TiSi₂ (C54) (313) twin boundary (a-axis shortest, c-axis longest) was studied in LAK + Landauer transport (remark: the same calculation in r2SCAN missed its lab check on pure metals' clean boundaries), where its area-specific resistance equals 1.77 fΩ m², its mean reflection coefficient for electrons equals 53.3 % and its ballistic Landauer conductance per unit area equals 0.3009 ×10¹⁵ S/m².

The complex formed by an Al-on-Ga substitution and a F-on-N substitution in wurtzite gallium(III) nitride (space group P6₃mc, #186) (charge +2, atom: Al with 3 N at 1.85 to 1.86 Å and 1 F at 1.88 Å, part of the defect) was studied in r²SCAN, where its ground-state Bader charge of Al equals 2.43 e.

Within HISS, N occupying the oxygen site in amorphous 1:4:1 In-Ga-Zn oxide (O site, d(Ga–O) = 1.83, 1.87, 1.97 Å in the defect-free cell) (remark: a learned potential made the glass; not checked against measurements, and a related check on crystals missed; one site in one model) is found to have a V_O filling energy per ½N₂ (charge 0 vacant, -1 occupied, εF at the CBM, negative if energy is released) of -1.43 eV and a V_O filling energy per ½N₂ (charge +2 vacant, -1 occupied, εF at the CBM, negative if energy is released) of -2.75 eV.

The reaction N-H* + SiH4 → N-SiH3* + H2 on NH₂/OH/NH-terminated amorphous Si₂N₂O (1.7, 3.4 and 3.4 groups/nm², respectively) (simulation cell cross-section 1.18 nm²) was studied in ωB97M-V//r²SCAN+rVV10 with a CCSD(T) cluster correction (remark: r2SCAN+rVV10 missed its lab check on barriers; its edge-sharing tetrahedra may be unusually reactive; one patch of a glass that a learned potential made; the slab has a lower form), where its TS energy relative to separated reactants equals 1.40 eV.

Within ωB97M-V/SMD//B3LYP-D4 with no outer waters, the aqueous conversion of [Hf(C4H4O6)(H2O)6]²⁺ (square antiprismatic, singlet, ligand bound by 1 alcohol O and 1 carboxyl O, protonated at alcohol O and carboxyl O) to [Hf(C4H5O6)(OH)(H2O)6]²⁺ (dodecahedral, singlet, ligand bound by 1 carboxyl O, protonated at alcohol O ×2 and carboxyl O) (balanced by liquid water; ligand, in any protonation state: L-tartrate) (remark: not checked against measurements) is found to have a standard free energy change ΔG° at 25 °C of 21.0 kJ mol⁻¹.

The reaction MoO2Br* + H2 → MoHOBr(OH)* on SiOCH modeled as methylated amorphous SiO₂ with 2.8 Si-CH₃ and 1.4 OH groups per nm², following O-H* + MoO₂Br₂ → O-MoO₂Br* + HBr (10 Pa gas pressure, 1.45 nm² cell) was studied in transition-state theory on HSE06-D3(BJ)//r²SCAN+rVV10 (remark: not checked against measurements; one patch of a glass that a learned potential made; the product can fall back, so it assumes a further step that takes 1 s; the slab may have a lower form; with estimated vibrations), where its log10 of the net turnover frequency in s⁻¹ at 150 °C, neglecting competing reactions equals -17.1, its log10 of the net turnover frequency in s⁻¹ at 250 °C, neglecting competing reactions equals -16.0, its log10 of the net turnover frequency in s⁻¹ at 350 °C, neglecting competing reactions equals -15.3 and its log10 of the net turnover frequency in s⁻¹ at 450 °C, neglecting competing reactions equals -14.8.

Within ωB97M-V//PBE0-D3(BJ), the gas-phase reaction Be(NEt2)2 → Be(NEt2) + NEt2 (remark: not checked against measurements) is found to have a bond dissociation energy at 298 K (as an enthalpy) of 443.5 kJ mol⁻¹, a Gibbs free energy change of the reaction at 298 K and 1 bar of 390 kJ mol⁻¹, a Gibbs free energy change of the reaction at 500 K and 1 bar of 351 kJ mol⁻¹ and a Gibbs free energy change of the reaction at 700 K and 1 bar of 312 kJ mol⁻¹.

RuCl₂(CO)(a) → RuCl₂(a) + CO(a) on the (110) face of CsCl-prototype RuSi terminated by both Ru and Si was studied in RPBE//rev-vdW-DF2 (remark: this method puts whole depositions too far uphill), where its reaction energy relative to isolated adsorbed species, without coadsorbate interactions equals -0.16 eV.

An O atom (neighbours Ga at 1.86 Å (which has 4 O), Zn at 1.96 Å (4 O), In at 2.15 Å (6 O); 2.49 Å from the defect) at an O vacancy (charge +2; the missing O was bonded to 1 Ga and 3 Zn; nearest metals Zn at 2.1 Å, Ga at 2.3 Å, Zn at 2.5 Å, Zn at 2.6 Å and Zn at 3.1 Å) in a-In–Ga–Zn–O with cation ratio In:Ga:Zn = 1:3:6 (1 eV broadening applied, energy calibrant: measured ZnO peak) was studied in r²SCAN with half a core hole (remark: not checked against measurements; a learned potential made the glass; includes a lasting rearrangement of the glass), where its maximum cross-section σ_max of the 1st of 2 O K-edge absorption peaks equals 1.09 Mb and its O K-edge XAS peak cross-section (peak 2 of 2) equals 0.50 Mb.

the reaction SiF3N(CH3)2* → N(CH3)2* + SiF3* on Si-terminated CoSi2(111) was studied in r²SCAN+rVV10//rev-vdW-DF2 (remark: the same calculation in rev-vdW-DF2 missed its lab check; only an estimate, as no saddle converged), where its Ea from the adsorbed reactant equals 0.95 eV and its energy of the activated complex relative to the reactant in the gas phase equals 0.33 eV.

Within HISS + transition-state theory with a kT/h prefactor, a Si dangling bond backed by two C and one N near the nitrided SiO₂/4H-SiC(11-20) interface (0.6 Å into the 4H-SiC from interface 2, total charge +1, reaction: Si-H → bare Si + H in a nearby bond) (remark: one path at one site in one model; the bonds that change differ from those named; an end point may not be fully relaxed; the same calculation in HSE06 missed its lab check) is found to have a log10 of the backward rate constant in s⁻¹, including ZPE correction, at 125 °C of 10.0 and a log10 of the backward rate constant in s⁻¹, including ZPE correction, at 400 °C of 11.4.

Within ωB97M-V//ωB97X-D3(BJ), the gas-phase dissociative electron attachment e⁻ + AlH(NEtMe2) → AlH⁻ + NEtMe2 (remark: not checked against measurements) is found to have a 0 K thermochemical threshold energy of 0.64 eV.

Within ωB97M-V//ωB97X-D3(BJ), gaseous SiMe2(NiPr2) (name: (diisopropylamido)dimethylsilicon) is found to have a silicon 3p content of the orbital containing the added electron in the relaxed negative ion of 59 %, a silicon 3s content of the orbital containing the added electron in the relaxed negative ion of 20 %, a carbon 2p content of the orbital containing the added electron in the relaxed negative ion of 7 %, a hydrogen 1s content of the orbital containing the added electron in the relaxed negative ion of 7 % and a root-mean-square orbital radius r_rms of the excess electron (relaxed anion) of 1.9 Å.

Within rev-vdW-DF2//r²SCAN+rVV10, the reaction C5H9O2* + H2 → tBuCOOH + H* at a full inhibitor layer of pivalic acid (bound by tBuCOOH + NH2* → C5H9O2* + NH3; 3.4 per nm²) on amorphous Si₃N₄ with surface densities of 4.3 NH₂ and 4.3 NH per nm² (simulation cell cross-section 1.16 nm²) (remark: r2SCAN+rVV10 missed its lab check on layers' densities and losses; a higher saddle may lie on the way; its edge-sharing tetrahedra may be unusually reactive; one patch of a glass that a learned potential made; the slab has a lower form) is found to have a TS energy relative to separated reactants of 1.78 eV and a largest barrier from any local minimum along the path of 1.71 eV.

Within r²SCAN, a Zn atom (bonded to 4 O; 3.76 Å from the defect) at an O vacancy holding one H (charge +1; as H on metal; the missing O was bonded to 3 In and 1 Zn; nearest metals Zn at 1.8 Å, In at 2.1 Å, In at 2.4 Å, In at 2.5 Å and Ga at 3.6 Å) in amorphous InGaZnO4 (remark: not checked against measurements; a learned potential made the glass; without the cell's charged background, about 0.2 eV higher per unit of positive charge; with the core hole its sign may differ) is found to have a ΔEB(Zn 1s, initial state) with respect to the pristine-film Zn average of -0.38 eV and an initial-state Zn 1s core-level binding energy shift relative to the same atom in the defect-free structure of -0.02 eV.

the gas-phase reaction Sb(SMe)3 → Sb(SMe)2 + SMe was studied in a collision-limit estimate on PBE0-D3(BJ) (remark: not checked against measurements), where its upper limit of log10 k∞ (k∞ in s⁻¹) at 200 °C equals -7.6, its upper limit of log10 k∞ (k∞ in s⁻¹) at 300 °C equals -3.0 and its upper limit of log10 k∞ (k∞ in s⁻¹) at 400 °C equals 0.2.